BiAlO3 (Cm) was studied in HSE, where its calculated band gap Eg equals 3.34 eV.
Within PET-OMat-S (machine-learned potential), Y2PdAg (P4/mmm) (+2% biaxial strain in the (110) plane) is found to have a lowest optical phonon frequency at Γ (imaginary shown as negative) of 67.93 cm^-1.